Computed values

## Re3P4 (No. 12)
DFT-r2SCAN results
shear modulus: 149 GPa
Young's modulus: 356 GPa
Poisson ratio: 0.19
density: 11.1 g/cm³
hydrostatic bulk modulus: 193 GPa
universal anisotropy index: 0.31

## Hf2Zn2C (No. 166)
DFT-r2SCAN results
quadrupole coupling size (Zn): 14.7 MHz
highest NQR line (Zn): 4.40 MHz
field gradient Vzz (C): 0.38 ×10²¹ V/m²
field gradient's asymmetry (C): 0.00

## K3AgCu2F9 (No. 164)
DFT-r2SCAN results
calculated band gap: 0.00 eV

## Sc2Mg2CuAu2Zn (No. 115)
DFT-r2SCAN results
colour CIELAB (L*): 75
colour CIELAB (a*): 6
colour CIELAB (b*): 14
colour CIELAB (C*): 15